Simulation summary

1. AuAgBaTe2 (Pnma, no. 62): r2SCAN+rVV10 formation energy per atom -0.87 eV/atom